First-principles data

We ran spin-polarised G0W0 from HSE06 on pyrophanite (MnTiO3) (space group R-3) (start: HSE06) and found that its HSE06+G0W0 offset of the lowest empty d level above the conduction band minimum is 0.00 eV.